r2SCAN gives Fe3Pt6MnNi2 (C2/m) (remark: not the ground state) a magnetic moment of 1.51 μB/atom.
r2SCAN gives B2 NiMn (Pm-3m) (uniaxial strain ε = +3% along [001]) a magnetic moment of 2.38 μB/atom.
PBEsol gives wolframite-type nickel molybdate (P2/c) (uniaxial strain ε = +1.2% along [100]) (remark: not the ground state) a magnetic moment of 0.33 μB/atom.
rSCAN gives Cu3Au-type MnNi3 (ε_biax = +0.8% in the (001) plane) a magnetic moment of 1.38 μB/atom. As measured, unstrained MnNi3 (Cu3Au type, Pm-3m) has a saturation moment per atom of 1.1 μB (0 K, ordered state).
LDA gives Co3Al2Si (P4/mmm) a magnetic moment of 0.14 μB/atom.
rVV10 gives HfVPtS6 (P3m1) a magnetic moment of 0.12 μB/atom.
LDA+SOC gives FeCo2PdN (P4/mmm) a magnetic moment of 1.16 μB/atom.
r2SCAN+rVV10 gives Cs2AlVTe4 (C2) a magnetic moment of 0.25 μB/atom.
PBEsol predicts that Sr2AlFeO6 (Fm-3m) (remark: not the ground state) has a magnetic moment of 0.30 μB/atom.
LDA gives titanium trichloride (R-3) (under 3 GPa) a magnetic moment of 0.24 μB/atom.
AM05 predicts that Zr2VMo (Fm-3m) (remark: not the ground state) has a magnetic moment of 0.69 μB/atom.
PBEsol gives AgCuV2O4 (P-6m2) a magnetic moment of 0.11 μB/atom.
mBEEF gives AgMnO2 (C2/m) (ε_biax = +2% in the (100) plane) (remark: not the ground state) a magnetic moment of 1.00 μB/atom.
PBEsol predicts that AgCuF6 (R-3) (ε_biax = +1.2% in the (11-20) plane) has a magnetic moment of 0.00 μB/atom.
PBEsol+SOC gives Fe2Pt2Al (C2/m) a magnetic moment of 1.10 μB/atom.
HSE06+D3(BJ) predicts that Sc3VO4Br4 (Fmm2) has a magnetic moment of 0.17 μB/atom.